We ran r2SCAN+rVV10 on GeAs2Se4 [P42/m] and found that its magnetization M is 0.00 μB per atom.
We ran r2SCAN+U on TlFeO3 [Pnma] and found that its magnetization M is 0.00 μB per atom.
We ran r2SCAN on Al4W5ReN12 [Amm2] and found that its magnetization M is 0.00 μB per atom.
We ran r2SCAN on SrY4Si3O13 [P21/m] and found that its magnetization M is 0.00 μB per atom.
When Mn3Pd [Pmmm] is calculated with r2SCAN, the magnetization M is 0.00 μB per atom.
When CoCu3Al4 [P4/mmm] is calculated with r2SCAN, the magnetization M is 0.00 μB per atom.
We ran r2SCAN on Ba4Al6O12(O2) [R3m] and found that its magnetization M is 0.00 μB per atom.
When InAsS4 [I-4] is calculated with HSE06+D3, the magnetization M is 0.00 μB per atom.
We ran r2SCAN on Hf2BC [Cmcm] and found that its magnetization M is 0.00 μB per atom.
When LiYH4 [P-42c] is calculated with r2SCAN, the magnetization M is 0.00 μB per atom.
We ran r2SCAN+rVV10 on BiSbTe4 [P2/m] and found that its magnetization M is 0.00 μB per atom.
When Ac3Pb4 [Cmcm] is calculated with r2SCAN+rVV10, the magnetization M is 0.00 μB per atom.
We ran r2SCAN+rVV10 on Ti2O3(HF)(OH)F·2H2O [P-1] and found that its magnetization M is 0.00 μB per atom.
When SiO2 [P-62c] is calculated with r2SCAN, the magnetization M is 0.00 μB per atom.
When HfAu [P4/nmm] is calculated with r2SCAN, the magnetization M is 0.00 μB per atom.
We ran HSE06 on LaYCu2O2Se2 [Pmma] and found that its magnetization M is 0.00 μB per atom.
We ran r2SCAN on Sr3Pd2 [P63/mmc] and found that its magnetization M is 0.00 μB per atom.
We ran r2SCAN+rVV10 on KCaSb [F-43m] and found that its magnetization M is 0.00 μB per atom.
When Zn16S17 [C2] is calculated with HSE06, the magnetization M is 0.00 μB per atom.
We ran HSE06+D3 on chalcopyrite Ga0.5Al0.5P and found that its magnetization M is 0.00 μB per atom.
When CdZn2Sn3N6 [Pna21] is calculated with r2SCAN+rVV10, the magnetization M is 0.00 μB per atom.
When Ba4Nd2Cu5TaO14 [P4/mmm] is calculated with r2SCAN (remark: 4f moments left out), the magnetization M is 0.00 μB per atom.
We ran r2SCAN on Hf18Sn5SbO48 [P2] and found that its magnetization M is 0.00 μB per atom.
We ran r2SCAN on PtAl7F24 [C2/m] (remark: the magnetic order is undecided) and found that its magnetization M is 0.03 μB per atom.